Calculated properties

gaseous Mo(OAc)2, name: bis(acetato)molybdenum by G0W0@ωB97X-D3(BJ)//ωB97X-D3(BJ) (remark: not checked against measurements) => ionisation energy of occupied level 7, counted from the highest, degenerate levels grouped 11.8 eV, ionisation energy of occupied level 8, counted from the highest, degenerate levels grouped 12.5 eV, ionisation energy of occupied level 9, counted from the highest, degenerate levels grouped 14.1 eV, ionisation energy of occupied level 10, counted from the highest, degenerate levels grouped 14.6 eV, ionisation energy of occupied level 11, counted from the highest, degenerate levels grouped 16.1 eV, ionisation energy of occupied level 12, counted from the highest, degenerate levels grouped 16.2 eV
gaseous Sn(OH)3, name: trihydroxotin by G0W0@ωB97X-D3(BJ)//ωB97X-D3(BJ) (remark: not checked against measurements) => ionisation energy of occupied level 7, counted from the highest, degenerate levels grouped 14.0 eV, ionisation energy of occupied level 8, counted from the highest, degenerate levels grouped 16.5 eV, ionisation energy of occupied level 9, counted from the highest, degenerate levels grouped 17.9 eV, ionisation energy of occupied level 10, counted from the highest, degenerate levels grouped 30.3 eV, ionisation energy of occupied level 11, counted from the highest, degenerate levels grouped 30.8 eV
gaseous Pt(CO)2(thf), name: dicarbonyl(tetrahydrofuran)platinum by G0W0@ωB97X-D3(BJ)//ωB97X-D3(BJ) (remark: not checked against measurements) => ionisation energy of occupied level 7, counted from the highest, degenerate levels grouped 12.6 eV, ionisation energy of occupied level 8, counted from the highest, degenerate levels grouped 13.0 eV, ionisation energy of occupied level 9, counted from the highest, degenerate levels grouped 13.2 eV, ionisation energy of occupied level 10, counted from the highest, degenerate levels grouped 14.6 eV, ionisation energy of occupied level 11, counted from the highest, degenerate levels grouped 14.9 eV, ionisation energy of occupied level 12, counted from the highest, degenerate levels grouped 15.1 eV
gaseous Al(PH3), name: (phosphine)aluminium by G0W0@ωB97X-D3(BJ)//ωB97X-D3(BJ) (remark: not checked against measurements) => ionisation energy of occupied level 7, counted from the highest, degenerate levels grouped 14.6 eV, ionisation energy of occupied level 8, counted from the highest, degenerate levels grouped 21.5 eV
gaseous Hf(NMe2)3, name: tris(dimethylamido)hafnium by G0W0@ωB97X-D3(BJ)//ωB97X-D3(BJ) (remark: not checked against measurements) => ionisation energy of occupied level 7, counted from the highest, degenerate levels grouped 13.7 eV, ionisation energy of occupied level 8, counted from the highest, degenerate levels grouped 15.0 eV, ionisation energy of occupied level 9, counted from the highest, degenerate levels grouped 15.3 eV, ionisation energy of occupied level 10, counted from the highest, degenerate levels grouped 16.1 eV, ionisation energy of occupied level 11, counted from the highest, degenerate levels grouped 19.8 eV, ionisation energy of occupied level 12, counted from the highest, degenerate levels grouped 22.7 eV
gaseous SiH3(OtBu), name: (tert-butoxy)silane by G0W0@ωB97X-D3(BJ)//ωB97X-D3(BJ) => ionisation energy of occupied level 7, counted from the highest, degenerate levels grouped 14.4 eV, ionisation energy of occupied level 8, counted from the highest, degenerate levels grouped 15.7 eV, ionisation energy of occupied level 9, counted from the highest, degenerate levels grouped 16.2 eV, ionisation energy of occupied level 10, counted from the highest, degenerate levels grouped 17.4 eV, ionisation energy of occupied level 11, counted from the highest, degenerate levels grouped 19.6 eV
gaseous PHBr, name: bromohydridophosphorus by G0W0@ωB97X-D3(BJ)//ωB97X-D3(BJ) (remark: not checked against measurements) => ionisation energy of occupied level 7, counted from the highest, degenerate levels grouped 14.0 eV, ionisation energy of occupied level 8, counted from the highest, degenerate levels grouped 19.2 eV, ionisation energy of occupied level 9, counted from the highest, degenerate levels grouped 20.0 eV, ionisation energy of occupied level 10, counted from the highest, degenerate levels grouped 25.1 eV
gaseous SiCp, name: (cyclopentadienyl)silicon by G0W0@ωB97X-D3(BJ)//ωB97X-D3(BJ) (remark: not checked against measurements) => ionisation energy of occupied level 7, counted from the highest, degenerate levels grouped 11.1 eV, ionisation energy of occupied level 8, counted from the highest, degenerate levels grouped 13.4 eV, ionisation energy of occupied level 9, counted from the highest, degenerate levels grouped 13.9 eV, ionisation energy of occupied level 10, counted from the highest, degenerate levels grouped 14.1 eV, ionisation energy of occupied level 11, counted from the highest, degenerate levels grouped 15.5 eV, ionisation energy of occupied level 12, counted from the highest, degenerate levels grouped 15.9 eV
gaseous CrO2, name: chromium dioxide by G0W0@ωB97X-D3(BJ)//ωB97X-D3(BJ) (remark: not checked against measurements) => ionisation energy of occupied level 7, counted from the highest, degenerate levels grouped 13.3 eV, ionisation energy of occupied level 8, counted from the highest, degenerate levels grouped 13.6 eV, ionisation energy of occupied level 9, counted from the highest, degenerate levels grouped 13.7 eV, ionisation energy of occupied level 10, counted from the highest, degenerate levels grouped 14.0 eV, ionisation energy of occupied level 11, counted from the highest, degenerate levels grouped 27.4 eV, ionisation energy of occupied level 12, counted from the highest, degenerate levels grouped 28.4 eV
gaseous AlMe(NH2), name: amido(methyl)aluminium by G0W0@ωB97X-D3(BJ)//ωB97X-D3(BJ) (remark: not checked against measurements) => ionisation energy of occupied level 7, counted from the highest, degenerate levels grouped 14.8 eV, ionisation energy of occupied level 8, counted from the highest, degenerate levels grouped 16.3 eV, ionisation energy of occupied level 9, counted from the highest, degenerate levels grouped 22.0 eV, ionisation energy of occupied level 10, counted from the highest, degenerate levels grouped 26.0 eV
gaseous MoBr2(CO), name: dibromo(carbonyl)molybdenum by G0W0@ωB97X-D3(BJ)//ωB97X-D3(BJ) (remark: not checked against measurements) => ionisation energy of occupied level 7, counted from the highest, degenerate levels grouped 11.0 eV, ionisation energy of occupied level 8, counted from the highest, degenerate levels grouped 11.3 eV, ionisation energy of occupied level 9, counted from the highest, degenerate levels grouped 11.7 eV, ionisation energy of occupied level 10, counted from the highest, degenerate levels grouped 12.2 eV, ionisation energy of occupied level 11, counted from the highest, degenerate levels grouped 12.3 eV, ionisation energy of occupied level 12, counted from the highest, degenerate levels grouped 12.7 eV
gaseous SiH2Cl2, name: dichlorosilane (DCS) by G0W0@ωB97X-D3(BJ)//ωB97X-D3(BJ) => ionisation energy of occupied level 7, counted from the highest, degenerate levels grouped 18.6 eV
gaseous TiCl3(OEt), name: trichloro(ethoxo)titanium by G0W0@ωB97X-D3(BJ)//ωB97X-D3(BJ) (remark: not checked against measurements) => ionisation energy of occupied level 7, counted from the highest, degenerate levels grouped 13.4 eV, ionisation energy of occupied level 8, counted from the highest, degenerate levels grouped 14.2 eV, ionisation energy of occupied level 9, counted from the highest, degenerate levels grouped 14.4 eV, ionisation energy of occupied level 10, counted from the highest, degenerate levels grouped 15.5 eV, ionisation energy of occupied level 11, counted from the highest, degenerate levels grouped 17.0 eV, ionisation energy of occupied level 12, counted from the highest, degenerate levels grouped 17.1 eV
gaseous YMe3, name: trimethylyttrium by G0W0@ωB97X-D3(BJ)//ωB97X-D3(BJ) (remark: not checked against measurements) => ionisation energy of occupied level 7, counted from the highest, degenerate levels grouped 32.5 eV
gaseous Ru(CO)2(CNMe), name: dicarbonyl(methyl isocyanide)ruthenium by G0W0@ωB97X-D3(BJ)//ωB97X-D3(BJ) (remark: not checked against measurements) => ionisation energy of occupied level 7, counted from the highest, degenerate levels grouped 14.3 eV, ionisation energy of occupied level 8, counted from the highest, degenerate levels grouped 14.6 eV, ionisation energy of occupied level 9, counted from the highest, degenerate levels grouped 15.1 eV, ionisation energy of occupied level 10, counted from the highest, degenerate levels grouped 15.3 eV, ionisation energy of occupied level 11, counted from the highest, degenerate levels grouped 17.0 eV, ionisation energy of occupied level 12, counted from the highest, degenerate levels grouped 17.6 eV
gaseous Co(O2CH)2, name: bis(formato)cobalt by G0W0@ωB97X-D3(BJ)//ωB97X-D3(BJ) (remark: not checked against measurements) => ionisation energy of occupied level 7, counted from the highest, degenerate levels grouped 12.2 eV, ionisation energy of occupied level 8, counted from the highest, degenerate levels grouped 12.3 eV, ionisation energy of occupied level 9, counted from the highest, degenerate levels grouped 12.6 eV, ionisation energy of occupied level 10, counted from the highest, degenerate levels grouped 12.7 eV, ionisation energy of occupied level 11, counted from the highest, degenerate levels grouped 13.4 eV, ionisation energy of occupied level 12, counted from the highest, degenerate levels grouped 13.9 eV
gaseous RhMe(CO)4, name: tetracarbonyl(methyl)rhodium by G0W0@ωB97X-D3(BJ)//ωB97X-D3(BJ) (remark: not checked against measurements) => ionisation energy of occupied level 7, counted from the highest, degenerate levels grouped 16.1 eV, ionisation energy of occupied level 8, counted from the highest, degenerate levels grouped 16.6 eV, ionisation energy of occupied level 9, counted from the highest, degenerate levels grouped 19.1 eV, ionisation energy of occupied level 10, counted from the highest, degenerate levels grouped 19.6 eV, ionisation energy of occupied level 11, counted from the highest, degenerate levels grouped 21.9 eV, ionisation energy of occupied level 12, counted from the highest, degenerate levels grouped 35.2 eV
gaseous Si3Cl8, name: octachlorotrisilane by G0W0@ωB97X-D3(BJ)//ωB97X-D3(BJ) => ionisation energy of occupied level 7, counted from the highest, degenerate levels grouped 13.3 eV, ionisation energy of occupied level 8, counted from the highest, degenerate levels grouped 14.5 eV, ionisation energy of occupied level 9, counted from the highest, degenerate levels grouped 14.6 eV, ionisation energy of occupied level 10, counted from the highest, degenerate levels grouped 15.0 eV, ionisation energy of occupied level 11, counted from the highest, degenerate levels grouped 17.1 eV, ionisation energy of occupied level 12, counted from the highest, degenerate levels grouped 18.0 eV
gaseous SiI3, name: triiodosilyl radical by G0W0@ωB97X-D3(BJ)//ωB97X-D3(BJ) (remark: not checked against measurements) => ionisation energy of occupied level 7, counted from the highest, degenerate levels grouped 12.2 eV, ionisation energy of occupied level 8, counted from the highest, degenerate levels grouped 12.5 eV, ionisation energy of occupied level 9, counted from the highest, degenerate levels grouped 15.7 eV, ionisation energy of occupied level 10, counted from the highest, degenerate levels grouped 16.2 eV, ionisation energy of occupied level 11, counted from the highest, degenerate levels grouped 21.4 eV, ionisation energy of occupied level 12, counted from the highest, degenerate levels grouped 22.4 eV
gaseous ZrCl(NH2)3, name: triamidochlorozirconium by G0W0@ωB97X-D3(BJ)//ωB97X-D3(BJ) (remark: not checked against measurements) => ionisation energy of occupied level 7, counted from the highest, degenerate levels grouped 23.5 eV, ionisation energy of occupied level 8, counted from the highest, degenerate levels grouped 25.8 eV, ionisation energy of occupied level 9, counted from the highest, degenerate levels grouped 37.0 eV
gaseous C3F8, name: octafluoropropane by G0W0@ωB97X-D3(BJ)//ωB97X-D3(BJ) => ionisation energy of occupied level 7, counted from the highest, degenerate levels grouped 18.1 eV
gaseous BMe2(OSiH3), name: dimethyl(siloxy)borane by G0W0@ωB97X-D3(BJ)//ωB97X-D3(BJ) => ionisation energy of occupied level 7, counted from the highest, degenerate levels grouped 14.9 eV, ionisation energy of occupied level 8, counted from the highest, degenerate levels grouped 14.9 eV, ionisation energy of occupied level 9, counted from the highest, degenerate levels grouped 14.9 eV, ionisation energy of occupied level 10, counted from the highest, degenerate levels grouped 16.4 eV, ionisation energy of occupied level 11, counted from the highest, degenerate levels grouped 19.2 eV
gaseous Re(OH)4, name: tetrahydroxorhenium by G0W0@ωB97X-D3(BJ)//ωB97X-D3(BJ) (remark: not checked against measurements) => ionisation energy of occupied level 7, counted from the highest, degenerate levels grouped 12.8 eV, ionisation energy of occupied level 8, counted from the highest, degenerate levels grouped 13.1 eV, ionisation energy of occupied level 9, counted from the highest, degenerate levels grouped 13.3 eV, ionisation energy of occupied level 10, counted from the highest, degenerate levels grouped 14.9 eV, ionisation energy of occupied level 11, counted from the highest, degenerate levels grouped 15.2 eV, ionisation energy of occupied level 12, counted from the highest, degenerate levels grouped 16.5 eV
gaseous Ga(O2CH)2, name: bis(formato)gallium by G0W0@ωB97X-D3(BJ)//ωB97X-D3(BJ) (remark: not checked against measurements) => ionisation energy of occupied level 7, counted from the highest, degenerate levels grouped 14.4 eV, ionisation energy of occupied level 8, counted from the highest, degenerate levels grouped 14.9 eV, ionisation energy of occupied level 9, counted from the highest, degenerate levels grouped 15.7 eV, ionisation energy of occupied level 10, counted from the highest, degenerate levels grouped 16.0 eV, ionisation energy of occupied level 11, counted from the highest, degenerate levels grouped 16.4 eV, ionisation energy of occupied level 12, counted from the highest, degenerate levels grouped 16.9 eV
gaseous SiCpH, name: (cyclopentadienyl)hydridosilicon by G0W0@ωB97X-D3(BJ)//ωB97X-D3(BJ) => ionisation energy of occupied level 7, counted from the highest, degenerate levels grouped 14.1 eV, ionisation energy of occupied level 8, counted from the highest, degenerate levels grouped 16.1 eV, ionisation energy of occupied level 9, counted from the highest, degenerate levels grouped 17.8 eV, ionisation energy of occupied level 10, counted from the highest, degenerate levels grouped 18.4 eV
gaseous Ta(NtBu)F3, name: (tert-butylimido)trifluorotantalum by G0W0@ωB97X-D3(BJ)//ωB97X-D3(BJ) (remark: not checked against measurements) => ionisation energy of occupied level 7, counted from the highest, degenerate levels grouped 15.3 eV, ionisation energy of occupied level 8, counted from the highest, degenerate levels grouped 15.5 eV, ionisation energy of occupied level 9, counted from the highest, degenerate levels grouped 15.9 eV, ionisation energy of occupied level 10, counted from the highest, degenerate levels grouped 16.1 eV, ionisation energy of occupied level 11, counted from the highest, degenerate levels grouped 16.4 eV, ionisation energy of occupied level 12, counted from the highest, degenerate levels grouped 18.1 eV
gaseous GeH2FCl, name: chlorofluorogermane by G0W0@ωB97X-D3(BJ)//ωB97X-D3(BJ) => ionisation energy of occupied level 7, counted from the highest, degenerate levels grouped 15.7 eV, ionisation energy of occupied level 8, counted from the highest, degenerate levels grouped 19.6 eV
gaseous SF5Br, name: bromopentafluorosulfur by G0W0@ωB97X-D3(BJ)//ωB97X-D3(BJ) => ionisation energy of occupied level 7, counted from the highest, degenerate levels grouped 17.9 eV, ionisation energy of occupied level 8, counted from the highest, degenerate levels grouped 18.7 eV, ionisation energy of occupied level 9, counted from the highest, degenerate levels grouped 19.2 eV
gaseous FeBr2(CO), name: dibromo(carbonyl)iron by G0W0@ωB97X-D3(BJ)//ωB97X-D3(BJ) (remark: not checked against measurements) => ionisation energy of occupied level 7, counted from the highest, degenerate levels grouped 11.4 eV, ionisation energy of occupied level 8, counted from the highest, degenerate levels grouped 11.5 eV, ionisation energy of occupied level 9, counted from the highest, degenerate levels grouped 12.4 eV, ionisation energy of occupied level 10, counted from the highest, degenerate levels grouped 12.6 eV, ionisation energy of occupied level 11, counted from the highest, degenerate levels grouped 13.3 eV, ionisation energy of occupied level 12, counted from the highest, degenerate levels grouped 14.2 eV